Calculated properties

At the hybrid DFT (HSE06) level, a Mg$_{\mathrm{Ga}}$-In$_{\mathrm{Ga}}$ pair in β-Ga$_2$O$_3$ (charge +1, spin 1, on the Ga site with 6 O at a mean 2.00 Å and the Ga site with 6 O at a mean 2.00 Å, about C1 symmetry, nucleus: O with 2 Ga at 1.92 to 2.12 Å and 1 Mg at 2.15 Å, with the most spin) shows a net p spin on the atom (in its PAW sphere) of 0.701 electrons.
According to hybrid DFT (HSE06), the point defect Co$_{\mathrm{Al}}$ in AlN (charge +1, spin 5/2, about C3v symmetry, nucleus: N with 1 Co at 1.90 Å and 3 Al at 1.92 Å, 1.9 Å from the atom with the most spin, mean of 4 alike) has a net p spin on the atom (in its PAW sphere) of 0.255 electrons.